DFT-LDA predicts that InSc2YN4 (space group I-4m2) ((001) in-plane biaxial strain of +1%) has a strain energy of 2.863 meV per atom and an average in-plane normal stress (+ tensile, − compressive) of 3.664 GPa. DFT (PBEsol) gives a two-dimensional crystal of WSeTe (+2.25% uniaxial strain along the shortest lattice vector) a strain energy of 5.254 meV per atom and a σ2D (uniaxial, tensile positive) of 2.233 N/m. DFT (PBE) predicts that MgBaNa2PNO8 (space group P3) (ε = +3.6% along [11-20], all other strain components zero) has a strain energy of 5.743 meV per atom and a uniaxial stress σ (positive in tension) of 4.368 GPa. DFT (PBEsol) gives SnZnPAs (space group I2_12_12_1) (-0.75% uniaxial strain parallel to [001]) a strain energy of 0.301 meV per atom and a uniaxial stress σ (positive in tension) of -0.498 GPa.